Simulation summary

| Compound | Symmetry | System | Theory | Remark | Result |
|---|---|---|---|---|---|
| NaAgC$_{2}$ | P4/mmm, No. 123 | - | vdW-DF2 | - | bulk modulus 36 GPa |
| TlBiCl$_{6}$ | P312, No. 149 | - | vdW-DF | - | volume 30.7 Å³/atom |
| WCu$_{5}$Al$_{4}$ | P4/mmm, No. 123 | cell parameters taken from WRu$_{5}$Al$_{4}$ | r2SCAN | - | mean distance to the nearest neighbour 2.572 Å; mean distance from the Cu site to its 8 nearest neighbours 2.606 Å |
| LaAl$_{2}$LuO$_{6}$ | P3m1, No. 156 | - | HSE06 | - | calculated smallest direct gap 4.369 eV |
| Cs2KCuF6 | Fm-3m | -2.4% biaxial strain in the (111) plane | HSE06 | without LO-TO splitting | highest zone-center phonon frequency 502 cm-1 |
| Ca2RhNiZn | Imm2 | at 9 GPa | r2SCAN+rVV10 | - | density of states within about 0.2 eV of the Fermi level 0.379 states/eV per atom |
| Ca2RuGa3 | R-3m | - | PBEsol | - | resistivity times mean free path, ρλ (in the basal plane) 13.23 10⁻¹⁶ Ω m²; resistivity times mean free path, ρλ (along c) 16.40 10⁻¹⁶ Ω m²; Poisson's ratio (Hill average) 0.243; longitudinal speed of sound in a polycrystal 5.139 km/s; transverse speed of sound in a polycrystal 2.994 km/s; elastic Debye temperature 374.0 K |
| NiAs-type TiAs | - | - | rev-vdW-DF2 | - | density of states within about 0.2 eV of the Fermi level 0.827 states/eV per atom; mean Fermi velocity 2.920 10⁵ m/s |